Calculated properties

1. low quartz (silica), Sn<sub>Si</sub>–As<sub>Si</sub>, charge 0, spin 1/2, about C1 symmetry, nucleus: Si with 4 O at 1.61 to 1.62 Å, 3.15 Å from the atom with the most spin: hybrid DFT (HSE06) (remark: this charge is never the stable one) net spin on the atom (in its Voronoi cell) 0.010 electrons, net s spin on the atom (in its PAW sphere) 0.002 electrons, net p spin on the atom (in its PAW sphere) 0.005 electrons, net d spin on the atom (in its PAW sphere) 0.004 electrons
2. Si dangling bond bonded to two Si atoms and one Ge atom near the interface of a HfO<sub>2</sub>/SiO<sub>2</sub> gate stack on strained Si<sub>0.75</sub>Ge<sub>0.25</sub>(001), Si<sub>0.75</sub>Ge<sub>0.25</sub> at the in-plane lattice constant of Si, 0.4 Å into the Si0.75Ge0.25 from interface 1, the upper (001) face of Si0.75Ge0.25 against SiO2, total charge 0, reaction: Si-H + H2O → Si-OH + H2: DFT (r2SCAN) (remark: one path at one site in one model; more than one step, with one saddle converged; not checked against measurements) forward barrier 2.95 eV
3. monoclinic gallium(III) oxide, O<sub>i</sub>–Hf<sub>Ga</sub>, charge +1, at a 6-fold site of Ga and a 3-fold site of O, C1 symmetry, atom: the defect's O, with 1 O, 1 Ga and 1 Hf as neighbours: DFT (r2SCAN) on-site force constant (stiffest axis, with all other atoms held) 18.7 eV/Å², on-site force constant (middle axis, with all other atoms held) 13.0 eV/Å², on-site force constant (softest axis, with all other atoms held) 5.84 eV/Å²
4. thermal ALD of ruthenium films on the (10-15) surface of ruthenium by successive exposures to [Ru(η4-C4H6)(η6-C6H5Et)], O<sub>3</sub> and H<sub>2</sub>, doses: 10 Pa for 2 s then 100 Pa for 10 s then 100 Pa for 10 s, with 5 s purges, PhEt: ethylbenzene: a mean-field microkinetic model on RPBE//rev-vdW-DF2 (worse than guessing on published processes) (remark: this model missed its lab check; every site acts as a step edge in the model; the precursor already loosens a ligand as it lands; the model has no sink for the precursor's carbon, so any that stays limits growth; unlimited, CVD-like growth from an endless supply of gas; not yet steady) net Ru growth per cycle (100 °C) 31000 atoms/nm²
5. monoclinic hafnia (P2<sub>1</sub>/c, No. 14), Cu<sub>i</sub>–Ca<sub>Hf</sub>, in its lowest form at each charge: DFT (r2SCAN) (remark: not checked against measurements) relaxation volume (charge 0) 13.0 Å³
6. a Si dangling bond (backed by two N and one O) with P in place of the Si near the interface of Si2N2O on Si(001), 3.4 Å into the amorphous Si2N2O from interface 2: TASK (remark: one site in one model; shallow levels aren't counted) stable charge across the gap of Si 0.00 e
7. amorphous Ga-Zn-O with Ga:Zn = 5:1, Zn atom (bonded to 4 O; 3.26 Å from the defect) at an O vacancy with one H 2.1 Å away (charge -1; as H on metal; the missing O was bonded to 3 Ga; the metals nearest to the vacant site are Ga at 1.5 Å, Ga at 1.6 Å, Ga at 2.1 Å, Ga at 3.2 Å and Zn at 3.3 Å): HSE06 on r2SCAN geometries (remark: such values missed their lab check; a learned potential made the glass; metals trap two of the electrons) quadrupole coupling C_Q of ⁶⁷Zn -13.9 MHz
8. wurtzite aluminum nitride, Zr<sub>Al</sub>–Y<sub>Al</sub>, charge 0, spin 1/2, about Cs symmetry, nucleus: Y with 5 N at 2.16 to 2.93 Å, part of the defect, 3.15 Å from the atom with the most spin: hybrid DFT (HSE06) (remark: hardly checked against measurements for such a metal; the isotropic part lacks core polarization) isotropic ⁸⁹Y hyperfine coupling a 2.25 MHz, axial ⁸⁹Y hyperfine coupling b (A∥ = a + 2b) -2.43 MHz
9. diamond (Fd-3m) with Si on 1.56% of the C sites (2.8×10²¹ cm⁻³), periodic array of neutral dopants, at the undoped r2SCAN lattice, no spin-orbit coupling: DFT (r2SCAN) (remark: not checked against measurements) shift on doping of the lowest level into which the conduction band edge splits -0.111 eV, spectral weight of the lowest level into which the conduction band edge splits 49 %, shift on doping of the second-lowest level into which the conduction band edge splits 0.026 eV, spectral weight of the second-lowest level into which the conduction band edge splits 48 %
10. 3C-SiC (F-43m), Ga on C's site, charge +1, 2 unpaired electrons: DFT (r2SCAN) (remark: rough, as its electronic state depends on the k-points) displacement of Ga from the lattice site 0.06 Å
11. GaN (gallium nitride) (P6<sub>3</sub>mc, No. 186), Na_i at a pure-edge threading dislocation with b = 1/3⟨11-20⟩, Burgers vector 1/3⟨11-20⟩, line along [0001], glide plane (1-100), core structure: 8 ring, one defect per 10.4 Å of line: DFT (r2SCAN) distance from Na to its nearest atom (in the bulk, charge +1) 2.13 Å, Löwdin charge of Na (in the bulk, charge +1) 0.87 e
12. GaAlAs<sub>2</sub> (space group P-4m2) in which C replaces 1.56% of the As atoms (3.4×10²⁰ cm⁻³), ordered alloy, periodic array of neutral dopants, at the undoped r2SCAN lattice, no spin-orbit coupling: TASK on r2SCAN geometries (remark: the same calculation in HSE06 missed its lab check) optical effective mass along c (undoped host with as many holes in rigid bands) 0.460 m_e, optical effective mass perpendicular to c (undoped host with as many holes in rigid bands) 0.466 m_e